| Crystal | Space group | Case | Functional | Result |
|---|---|---|---|---|
| rhombohedral Ag$_{2}$TcBr$_{6}$ | R$\bar{3}$ | two-dimensional crystal, 2-layer | optB88-vdW | cleavage energy 0.4 J/m² |
| cubic Nb$_{3}$Mo | Fm$\bar{3}$m | neutral Mo vacancy (VMo), 32 atoms per supercell | HSE06 | density of states within about 0.4 eV of the Fermi level 0.950 states/eV per atom |
| orthorhombic YScGe$_{2}$ | Pmc2$_{1}$ | neutral Sc antisite on the Y site (ScY), 32 atoms per supercell | GGA-PBEsol | density of states within about 0.4 eV of the Fermi level 0.507 states/eV per atom |
| tetragonal CuIn$_{2}$AsTe$_{2}$ | I$\bar{4}$m2 | neutral Te antisite on the As site (TeAs), 30 atoms per supercell | r²SCAN | mean outward shift of the defect site's first shell of neighbours 0.242 Å; largest shift of a host atom 0.242 Å |